Computed values

At the r2SCAN+rVV10 level, a substitutional vanadium impurity at the Cr site in Sc2CrH6 (Fm-3m, #225) (site fraction 1/4) shows an energy of substitution of 0.84 eV. At the PET-OMat-S (machine-learned potential) level, Nb substituting for Mo (site 1 of 2) in Mo2RhCo5 (Amm2) (1 in 8) shows an energy of substitution of -0.54 eV. According to r²SCAN, a Si(Ge) center in stannite Cu2ZnGeS4 (site fraction 1/5) has an energy of substitution of -0.89 eV. According to PET-OMat-S (machine-learned potential), a Bi(Sn) center (site 2 of 4) in VSn4S3Se7 (P3m1, #156) (site fraction 1/12) (remark: doubtful: it includes the strain energy of another functional's geometry) has an energy of substitution of 0.91 eV.